Calculated properties

We ran r²SCAN+rVV10 on zinc blende GaN co-doped with 12.5% Ca and 12.5% Sn on the cation sites (stress-free, one quasi-random Ga36Ca6Sn6N48 cell) and found that its effective coordination number of N is 3.7 and its average length of bonds to N is 1.982 angstrom.